Computed values

[HSE06+D3] KMg₂BiTe (No. 62): volume = 30.7 Å³ per atom
[r²SCAN+rVV10] Nb₂C (No. 164): volume = 14.0 Å³ per atom